Computed values

crystal  symmetry  method  heat of formation [eV atom⁻¹]
CuBeAlO3  R3m  r2SCAN meta-GGA  -2.51
PdSnS  Pca21  rev-vdW-DF2  -0.54
Y2InTe4  R-3m  vdW-DF3-opt2  -1.03
Na4NiPdC12  P4/mmm  HSE06 hybrid DFT  0.77